BAl<sub>4</sub>PSb<sub>2</sub>As<sub>2</sub> in Pm by DFT (LDA) (remark: doubtful: it includes the strain energy of another functional's geometry) → energy of mixing from BAl4PSb4 and BAl4PAs4 in the R3m structure 20.87 meV/atom